| Formula | Symmetry | Method | Length of lattice vector a [Å] | c lattice constant [Å] | D$_{calc}$ [g/cm3] | Average distance from each atom to its closest neighbor [Å] | Separation of the closest pair of atoms [Å] |
|---|---|---|---|---|---|---|---|
| Ca$_6$NiAs$_2$ | No. 189 | r2SCAN | 7.904 | 4.414 | 3.122 | 3.073 | 2.977 |